At the r2SCAN+rVV10 level, free-standing 2H-WSe₂ monolayer with Sc at the Se site (remark: a lower bound, as the guest's own compounds aren't counted; not checked against measurements) shows a formation energy when neutral (W-rich, with Sc from hcp Sc) of 1.36 eV and a formation energy when neutral (Se-rich, with Sc from hcp Sc) of 2.17 eV.